Calculated properties

At the r²SCAN level, BiAsO₃ (Pc, monoclinic) shows an optical dielectric constant calculated with r2SCAN of 4.84. At the r²SCAN level, Sc3B4O (Imm2) shows a density ρ of 3.51 g/cm3, an energy relative to the most stable decomposition products of 264 meV atom⁻¹, an E_coh of 6.21 eV atom⁻¹ and a density of states at the Fermi level of 0.23 per eV per atom. At the strained cells' stresses (r²SCAN+rVV10) level, MgHgCd₂Se₄ (I-42m, tetragonal) shows a P-wave modulus (AMSET input) of 72 GPa. At the r²SCAN level, the (001) surface of Hg₁₁ZnS₁₂ (P1, triclinic) (remark: may be polar) shows an E_surf of 0.23 J/m2. According to r²SCAN, the (105) surface of BiSc4Si2O4 (I4/mmm) has a work function φ of 3.90 eV. According to r²SCAN, Cr₂MoCN₂ (P6₃/mmc, hexagonal) has a shear modulus μ of 169 GPa and an E of 420 GPa. At the Meep, on r²SCAN with the gap of HSE06 level, ScHf2IrPt2SnBiSb (Imm2) shows a wire grid polarizer contrast ratio at 365 nm of 52.9 dB and a wire-grid transmission for the passed polarisation at 365 nm of 59 %. According to r²SCAN, Pt₂Sn₅ (R-3m, rhombohedral) has a net magnetic moment μ of 0.00 μB per atom. According to HSE06, ordered Mg₀.₅Zn₂.₅N₂ (C2, monoclinic) has a volume of 11.4 Å³ per atom. At the G0W0 with the Wannier-Mott model (from r²SCAN) level, ZnGa₂ON₂ (P3m1, trigonal) (remark: with the binding by the Wannier-Mott model) shows a theoretical optical energy gap from BSE on top of G0W0 of 2.16 eV and a lowest direct exciton energy (G0W0+BSE) of 2.16 eV. At the r²SCAN+rVV10 level, the (01-13) surface of BiInS₂ (P-3m1, trigonal) shows an E_surf of 0.34 J/m2. According to r²SCAN, Ti₃NbB₃O₁₃ (R3, rhombohedral) has a shear modulus μ of 74 GPa and an E of 192 GPa.